At the r2SCAN meta-GGA level, a Ti_Si-P_Si pair in 4H-carborundum (4H structure, charge state 0, defect point group C1) shows an average P–C bond length over 2 bonds to the defect P of 1.788 Å and a net integrated spin magnetization of 1 μ_B.